When the (110) facet of Ir1 Mn1 Ti1 Zn1 (F-43m) (8.5 Å thin film) is calculated with DFT-LDA, the density of states within about 0.2 eV of the Fermi level is 0.845 states/eV per atom, the spin polarisation near the Fermi level is -44.47 % and the largest spin moment on one atom is 3.429 μB.
We ran AM05 on Fe6Cr2MoMn3 (Immm) and found that its density of states within about 0.4 eV of the Fermi level is 1.106 states/eV per atom, its spin polarisation near the Fermi level is 39.41 % and its largest spin moment on one atom is 2.343 μB.